Relaxed structures from a DFT study of Si on Al's site at the As core of the 30° Shockley partial in AlAs (F-43m)

They can include metastable forms and reference structures, such as a clean host or a free molecule. Learned potentials proposed many of the starting structures, and made any amorphous part.

The defect in the dipole's cell (Al287As288Si, charge -3), relaxed in r2SCAN:
576
Lattice="21.4726 -19.6914 0.9582 20.3661 19.6914 -0.876 0 0 16.0645" pbc="T T T"
As 12.518 9.411 -0.373
Al 14.852 10.225 -0.252
Al 28.782 10.264 -0.315
As 17.223 6.139 -0.207
As 24.196 6.139 -0.177
Al 19.544 6.954 -0.174
Al 26.506 6.963 -0.232
As 19.525 9.413 -0.185
As 26.478 9.418 -0.233
Al 21.847 10.237 -0.179
As 14.879 12.691 -0.225
Al 24.178 13.525 -0.168
Al 24.262 3.682 -0.123
As 21.857 12.693 -0.14
Al 17.213 13.509 -0.148
As 17.271 15.968 -0.055
As 24.23 15.974 -0.098
As 12.883 -0.429 0.045
Al 19.608 16.805 -0.028
Al 12.978 -2.87 0.198
Al 26.906 -2.867 0.221
As 10.688 -3.754 0.342
As 29.344 -6.963 0.388
Al 10.72 -6.203 0.394
As 31.69 -3.601 0.371
Al 31.671 -6.09 0.477
As 8.409 -6.989 0.603
Al 6.177 -2.825 0.776
Al 34.045 -2.82 0.831
Al 3.996 0.399 0.995
As 6.247 -0.419 1.137
As 41.232 -0.424 1.094
Al 38.952 0.413 1.145
As 34.203 -0.374 1.232
As 4.265 2.861 1.245
Al 6.668 3.563 1.382
As 6.682 6.066 1.426
Al 34.544 3.756 1.479
As 34.587 6.205 1.511
As 32.235 3.025 1.635
Al 9.014 6.901 1.569
Al 11.348 10.254 1.612
As 9.42 -0.516 1.736
As 11.445 2.797 1.702
As 13.713 6.13 1.712
Al 29.959 7.023 1.655
As 29.945 9.465 1.672
Al 13.75 3.657 1.791
Al 27.725 3.69 1.826
As 20.717 6.137 1.841
As 27.668 6.15 1.769
Al 16.038 6.949 1.789
Al 23.032 6.957 1.832
As 16.029 9.413 1.768
As 23.004 9.412 1.825
Al 18.356 10.231 1.822
Al 25.319 10.238 1.786
As 25.316 12.688 1.824
As 30.076 -0.431 1.917
As 18.467 2.864 1.882
As 25.424 2.86 1.891
Al 20.779 3.678 1.897
As 18.373 12.691 1.86
Al 20.7 13.517 1.878
Al 23.084 16.816 1.94
As 16.319 -0.414 2.018
As 23.257 -0.424 2.031
Al 11.636 0.33 2.025
Al 18.609 0.407 2.011
Al 25.56 0.402 2
As 20.753 15.973 1.964
As 18.753 -16.814 2.218
Al 21.078 -15.991 2.192
Al 21.141 -6.15 2.243
As 14.119 -3.701 2.22
As 21.08 -3.692 2.166
Al 16.416 -2.868 2.155
Al 23.396 -2.88 2.176
As 21.148 -13.527 2.259
Al 16.532 -12.684 2.307
Al 23.48 -12.717 2.279
As 23.497 -10.252 2.292
As 16.534 -10.23 2.321
Al 25.833 -9.456 2.347
Al 18.849 -9.418 2.281
As 18.825 -6.961 2.251
As 25.818 -6.988 2.302
Al 14.182 -6.149 2.299
As 28.097 -3.696 2.27
Al 30.419 -2.835 2.307
Al 32.206 0.672 2.303
Al 11.897 -9.427 2.418
As 11.881 -6.983 2.4
Al 28.143 -6.159 2.371
Al 9.534 -2.83 2.379
As 30.501 -10.297 2.477
As 32.841 -6.952 2.516
Al 7.259 -6.163 2.639
Al 35.184 -6.162 2.731
As 7.27 -3.735 2.733
As 35.237 -3.699 2.82
Al 37.593 -2.886 2.92
As 2.808 -0.416 2.984
Al 0.535 0.415 3.044
As 37.799 -0.431 3.133
Al 35.505 0.374 3.226
Al 7.742 0.247 3.303
As 7.851 2.759 3.422
As 35.66 2.858 3.448
Al 33.431 7.025 3.532
As 10.194 6.071 3.607
As 12.52 9.417 3.644
Al 10.199 3.572 3.656
Al 31.144 3.835 3.675
As 31.105 6.268 3.661
Al 12.514 6.934 3.697
Al 28.785 10.264 3.7
As 14.966 2.862 3.826
As 28.889 2.864 3.823
As 17.224 6.139 3.811
As 24.197 6.138 3.838
Al 19.544 6.952 3.843
Al 26.507 6.968 3.782
As 19.524 9.411 3.832
As 26.478 9.421 3.782
Al 14.852 10.233 3.765
Al 21.844 10.233 3.838
As 14.874 12.701 3.793
Al 24.169 13.522 3.848
As 21.951 2.857 3.915
Al 17.28 3.678 3.875
Al 24.256 3.68 3.892
As 21.85 12.689 3.877
Al 17.209 13.514 3.871
As 24.2 15.97 3.93
As 12.861 -0.429 4.05
As 19.781 -0.416 4.033
As 26.69 -0.424 4.041
Al 15.132 0.403 4.004
Al 22.081 0.4 4.024
Al 28.992 0.384 3.961
As 17.264 15.974 3.968
Al 19.602 16.807 3.989
As 22.227 -16.812 4.191
Al 17.6 -15.993 4.239
Al 24.579 -16.003 4.21
As 17.589 -3.687 4.175
As 24.577 -3.705 4.208
Al 12.957 -2.875 4.231
Al 19.897 -2.872 4.158
Al 26.897 -2.873 4.245
As 17.671 -13.527 4.301
As 24.64 -13.535 4.287
Al 19.991 -12.708 4.272
As 20.006 -10.245 4.288
Al 15.372 -9.41 4.335
Al 22.33 -9.434 4.294
As 15.345 -6.959 4.308
As 22.311 -6.972 4.262
Al 24.637 -6.166 4.293
Al 17.653 -6.141 4.255
Al 26.994 -12.765 4.373
As 27.009 -10.281 4.368
As 13.06 -10.221 4.418
As 29.348 -6.961 4.403
Al 10.72 -6.165 4.419
As 10.688 -3.738 4.366
As 31.704 -3.593 4.383
Al 29.339 -9.446 4.462
Al 31.676 -6.086 4.491
As 8.413 -6.989 4.615
Al 34.082 -2.852 4.834
Al 6.144 -2.849 4.78
Al 32.273 0.673 4.892
Al 3.98 0.414 5.004
As 6.221 -0.424 5.109
As 41.202 -0.42 5.119
Al 38.913 0.411 5.18
As 34.406 -0.442 5.268
As 4.26 2.872 5.26
Al 6.657 3.6 5.396
As 6.677 6.092 5.441
Al 34.565 3.764 5.475
As 34.593 6.213 5.519
Al 9.014 6.909 5.586
Al 11.349 10.257 5.629
As 11.441 2.802 5.715
As 32.277 3.005 5.654
As 13.712 6.132 5.729
Al 29.954 7.033 5.687
As 29.942 9.472 5.696
As 9.408 -0.518 5.752
Al 13.748 3.66 5.806
Al 27.716 3.694 5.816
As 27.664 6.153 5.783
Al 16.037 6.949 5.805
Al 23.033 6.956 5.847
As 16.028 9.413 5.782
As 23.004 9.411 5.841
Al 18.355 10.229 5.838
Al 25.319 10.238 5.801
As 25.315 12.687 5.839
As 18.469 2.864 5.901
As 25.416 2.861 5.904
Al 20.781 3.677 5.915
As 20.718 6.136 5.857
As 18.372 12.688 5.875
Al 20.697 13.515 5.894
As 16.313 -0.412 6.031
As 30.271 -0.364 5.961
Al 11.623 0.336 6.032
Al 18.606 0.407 6.026
Al 25.528 0.402 6.027
As 20.744 15.971 5.982
Al 23.068 16.815 5.96
As 23.235 -0.428 6.052
As 18.743 -16.815 6.234
Al 21.071 -15.991 6.205
As 14.127 -3.695 6.244
As 21.071 -3.694 6.182
Al 16.418 -2.866 6.177
Al 23.388 -2.884 6.194
As 21.146 -13.526 6.274
Al 16.536 -12.68 6.32
Al 23.479 -12.715 6.293
As 16.534 -10.226 6.336
As 23.5 -10.249 6.307
Al 18.849 -9.417 6.297
As 18.821 -6.961 6.267
As 25.827 -6.979 6.317
Al 21.138 -6.151 6.26
Al 14.177 -6.142 6.318
As 28.123 -3.675 6.283
Al 30.45 -2.797 6.32
Al 11.895 -9.419 6.439
Al 25.836 -9.449 6.36
As 11.877 -6.979 6.42
Al 28.155 -6.144 6.385
Al 9.544 -2.841 6.389
As 30.502 -10.292 6.494
As 32.839 -6.949 6.534
Al 7.258 -6.161 6.644
As 7.268 -3.732 6.737
Al 35.182 -6.159 6.758
As 35.227 -3.696 6.862
Al 37.582 -2.878 6.947
As 2.805 -0.415 6.993
Al 0.537 0.418 7.053
As 37.752 -0.418 7.186
Al 7.634 0.277 7.189
Al 35.457 0.438 7.309
As 7.831 2.774 7.424
As 35.659 2.899 7.473
Al 33.431 7.011 7.546
As 10.19 6.069 7.624
Al 10.191 3.568 7.667
Al 31.121 3.767 7.666
As 31.115 6.216 7.666
Al 12.511 6.932 7.714
As 12.519 9.416 7.661
Al 28.78 10.274 7.716
As 14.963 2.861 7.841
As 28.854 2.886 7.83
As 17.223 6.139 7.827
Al 26.506 6.964 7.8
As 19.523 9.412 7.848
As 26.478 9.418 7.798
Al 14.853 10.228 7.782
As 14.88 12.693 7.809
Al 29.023 0.435 7.913
As 21.954 2.857 7.934
Al 17.277 3.678 7.89
Al 24.261 3.681 7.91
As 24.196 6.138 7.856
Al 19.543 6.953 7.859
Al 21.844 10.234 7.854
As 21.849 12.69 7.894
Al 17.214 13.51 7.886
Al 24.168 13.523 7.86
As 24.199 15.973 7.947
As 26.724 -0.415 8.028
Al 15.121 0.401 8.018
Al 22.075 0.399 8.046
As 17.274 15.97 7.98
Al 19.61 16.805 8.011
As 12.846 -0.427 8.065
As 19.776 -0.418 8.051
As 22.222 -16.81 8.205
Al 24.571 -15.998 8.224
As 17.587 -3.689 8.197
As 24.584 -3.701 8.22
Al 12.948 -2.873 8.247
Al 19.894 -2.873 8.178
Al 17.608 -15.985 8.261
As 17.674 -13.52 8.318
As 24.637 -13.531 8.303
Al 19.994 -12.706 8.289
As 20.009 -10.243 8.303
Al 22.333 -9.432 8.31
As 15.342 -6.963 8.324
As 22.314 -6.97 8.276
Al 24.641 -6.164 8.308
Al 17.651 -6.143 8.272
Al 26.906 -2.867 8.252
Al 26.987 -12.751 8.39
As 27.006 -10.272 8.385
As 13.057 -10.23 8.435
Al 15.369 -9.415 8.351
As 29.345 -6.961 8.42
Al 10.716 -6.154 8.435
As 10.677 -3.727 8.412
As 31.692 -3.6 8.404
Al 29.338 -9.444 8.479
Al 31.673 -6.088 8.509
As 8.41 -6.982 8.627
Al 6.146 -2.857 8.779
Al 34.047 -2.82 8.863
Al 3.963 0.416 9.02
As 6.21 -0.421 9.07
As 41.234 -0.423 9.135
Al 38.953 0.413 9.182
As 34.205 -0.374 9.265
As 4.25 2.874 9.275
Al 6.642 3.615 9.4
Al 34.545 3.756 9.51
As 6.672 6.102 9.455
As 34.588 6.205 9.539
Al 9.013 6.907 9.603
Al 11.349 10.256 9.646
As 11.438 2.801 9.727
As 32.236 3.025 9.667
As 13.711 6.13 9.745
Al 29.959 7.022 9.685
As 29.944 9.464 9.7
As 9.408 -0.515 9.825
Al 13.746 3.658 9.82
As 27.668 6.15 9.801
Al 16.036 6.948 9.822
As 16.028 9.413 9.801
Al 25.318 10.238 9.814
As 30.077 -0.431 9.949
As 18.466 2.862 9.916
As 25.424 2.86 9.923
Al 20.777 3.677 9.93
Al 27.725 3.689 9.858
As 20.716 6.136 9.874
Al 23.031 6.956 9.864
As 23.004 9.412 9.857
Al 18.356 10.231 9.855
As 18.374 12.692 9.895
As 25.314 12.688 9.852
Al 20.701 13.518 9.913
As 16.309 -0.416 10.042
Al 18.602 0.405 10.041
Al 25.56 0.402 10.032
As 20.755 15.975 10.007
Al 23.087 16.817 9.987
As 23.257 -0.425 10.062
Al 11.618 0.337 10.056
Al 21.077 -15.99 10.225
As 21.08 -3.694 10.196
Al 16.41 -2.868 10.197
Al 23.396 -2.882 10.207
As 18.753 -16.814 10.251
As 21.148 -13.526 10.292
Al 16.532 -12.685 10.338
Al 23.48 -12.716 10.312
As 23.498 -10.252 10.325
Al 18.85 -9.419 10.312
As 18.825 -6.962 10.281
As 25.818 -6.987 10.335
Al 21.141 -6.151 10.275
Al 14.178 -6.146 10.335
As 14.11 -3.699 10.266
As 28.097 -3.696 10.302
Al 30.419 -2.834 10.339
Al 32.207 0.672 10.335
As 16.535 -10.23 10.35
Al 25.833 -9.455 10.381
As 11.874 -6.973 10.437
Al 28.144 -6.158 10.403
Al 9.524 -2.825 10.426
As 30.502 -10.293 10.511
Al 11.894 -9.42 10.455
As 32.841 -6.95 10.55
Al 7.256 -6.163 10.654
As 7.263 -3.733 10.747
Al 35.185 -6.161 10.765
As 35.238 -3.698 10.854
Al 37.594 -2.886 10.954
As 2.823 -0.414 11.03
Al 7.547 0.3 11.124
Al 0.545 0.415 11.084
As 37.8 -0.431 11.169
Al 35.505 0.374 11.259
As 7.817 2.782 11.422
As 35.661 2.858 11.479
As 10.187 6.059 11.641
Al 33.433 7.019 11.562
Al 10.182 3.556 11.676
Al 31.144 3.833 11.707
As 31.105 6.267 11.692
Al 12.508 6.926 11.73
As 12.518 9.411 11.677
Al 28.785 10.251 11.728
As 17.222 6.137 11.843
Al 26.506 6.967 11.814
As 26.476 9.42 11.813
Al 14.85 10.23 11.798
As 14.873 12.699 11.827
As 14.961 2.855 11.857
As 21.952 2.857 11.947
As 28.89 2.863 11.855
Al 17.276 3.676 11.907
Al 24.257 3.68 11.924
As 24.197 6.138 11.87
Al 19.544 6.953 11.876
As 19.526 9.413 11.864
Al 21.848 10.238 11.87
As 21.86 12.695 11.91
Al 17.209 13.513 11.905
Al 24.18 13.53 11.877
Al 15.137 0.398 12.035
Al 28.992 0.384 11.993
As 17.264 15.973 12.004
As 24.237 15.981 11.974
Al 19.602 16.807 12.027
As 12.863 -0.434 12.075
As 19.781 -0.416 12.061
As 26.69 -0.424 12.073
Al 22.082 0.4 12.054
As 22.225 -16.812 12.225
Al 24.575 -16.001 12.249
As 17.598 -3.69 12.205
As 24.578 -3.706 12.24
Al 19.903 -2.872 12.189
Al 17.601 -15.994 12.272
As 17.672 -13.528 12.333
As 24.638 -13.534 12.323
Al 19.992 -12.709 12.305
As 20.007 -10.246 12.32
Al 22.332 -9.435 12.327
As 15.35 -6.965 12.336
As 22.312 -6.973 12.293
Al 24.638 -6.167 12.327
Al 17.658 -6.144 12.286
Al 12.962 -2.871 12.284
Al 26.898 -2.874 12.277
Al 26.991 -12.761 12.416
As 27.008 -10.278 12.405
As 13.064 -10.228 12.446
Al 15.375 -9.415 12.366
As 29.347 -6.96 12.436
As 31.703 -3.593 12.416
Al 29.339 -9.445 12.497
Al 10.717 -6.202 12.471
Al 31.675 -6.086 12.524
As 10.659 -3.754 12.462
As 8.409 -7.001 12.634
Al 6.182 -2.813 12.779
Al 34.081 -2.852 12.867
Al 32.272 0.673 12.924
Al 4.026 0.402 13.046
As 6.298 -0.396 13.135
As 41.208 -0.42 13.156
Al 38.917 0.412 13.214
As 34.405 -0.442 13.3
As 4.261 2.866 13.295
Al 6.655 3.582 13.431
Al 34.566 3.761 13.507
As 6.679 6.078 13.48
As 34.595 6.209 13.55
Al 9.014 6.903 13.62
As 11.414 2.754 13.745
As 32.277 3.004 13.687
Al 29.954 7.028 13.719
As 29.942 9.468 13.728
Al 11.347 10.254 13.662
Al 13.73 3.632 13.835
Al 27.716 3.692 13.848
As 13.702 6.11 13.76
As 27.664 6.152 13.815
Al 16.029 6.938 13.836
As 16.025 9.405 13.814
Al 25.328 10.247 13.833
As 9.46 -0.692 13.898
As 18.47 2.865 13.932
As 25.416 2.861 13.936
Al 20.782 3.68 13.947
As 20.721 6.139 13.889
Al 23.036 6.961 13.879
As 23.011 9.419 13.873
Al 18.353 10.226 13.87
As 18.374 12.686 13.907
As 25.33 12.704 13.87
Al 20.701 13.515 13.926
As 30.27 -0.365 13.993
As 20.754 15.972 14.015
Al 23.082 16.818 13.993
As 16.323 -0.414 14.06
As 23.235 -0.428 14.083
Al 11.66 0.287 14.083
Al 18.614 0.408 14.056
Al 25.528 0.402 14.059
Al 21.073 -15.992 14.242
As 21.076 -3.694 14.213
Al 16.435 -2.867 14.206
Al 23.391 -2.883 14.225
As 18.744 -16.815 14.268
As 21.146 -13.527 14.308
Al 23.48 -12.717 14.33
As 23.5 -10.25 14.341
Al 18.851 -9.419 14.329
As 18.825 -6.962 14.298
Al 14.19 -6.156 14.35
Al 21.14 -6.151 14.291
As 14.144 -3.707 14.272
As 28.122 -3.675 14.315
Al 16.537 -12.683 14.352
As 16.537 -10.229 14.367
Al 25.836 -9.452 14.399
As 25.826 -6.98 14.352
Al 28.154 -6.144 14.419
Al 30.449 -2.798 14.352
As 30.501 -10.297 14.527
Al 11.901 -9.444 14.471
As 11.893 -7.005 14.454
Si 9.584 -2.923 14.451
As 32.838 -6.952 14.566
Al 7.287 -6.179 14.67
As 7.338 -3.719 14.748
Al 35.18 -6.161 14.79
As 35.224 -3.697 14.894
Al 37.578 -2.878 14.978
As 2.828 -0.416 15.027
Al 0.554 0.416 15.086
As 37.75 -0.418 15.216
Al 7.699 0.219 15.337
Al 35.456 0.439 15.34
As 7.856 2.733 15.451
As 35.658 2.899 15.506
Al 33.433 7.002 15.579
Al 10.198 3.558 15.707
Al 31.12 3.766 15.699
As 10.192 6.059 15.655
As 31.115 6.215 15.699
Al 12.511 6.927 15.746
Al 29.023 0.434 15.945
As 14.963 2.859 15.872
As 28.854 2.885 15.862
Al 17.277 3.678 15.921
As 21.955 2.858 15.966
As 19.78 -0.416 16.083
As 26.723 -0.415 16.06
Al 15.151 0.404 16.054
Al 22.078 0.4 16.078
As 22.229 -16.811 16.239
As 17.597 -3.691 16.226
Al 19.902 -2.872 16.209
Al 17.607 -15.985 16.294
Al 24.58 -16.004 16.264
As 24.64 -13.536 16.338
Al 19.993 -12.706 16.322
As 20.009 -10.243 16.337
Al 22.333 -9.432 16.343
As 22.314 -6.97 16.309
Al 24.641 -6.163 16.341
Al 17.657 -6.145 16.303
As 24.584 -3.7 16.253
As 17.673 -13.521 16.351
Al 26.993 -12.767 16.431
As 27.008 -10.283 16.42
Al 15.373 -9.42 16.383
As 15.35 -6.968 16.357
As 13.063 -10.242 16.468
Al 29.337 -9.447 16.512
